compound, symmetry, system, theory, result
hexagonal TiNb2AlC2, "P6_3/mmc, No. 194", on the lattice of HfNb2AlC2, SOGGA, density of states within about 0.4 eV of the Fermi level 0.334 states/eV per atom
trigonal LaTiNi2Ge2, "P-3m1, No. 164", +3% biaxial strain in the (0001) plane, PET-OMat-S (machine-learned potential), "energy relative to the unstrained cell 23.06 meV/atom; mean in-plane stress, positive in tension 6.753 GPa"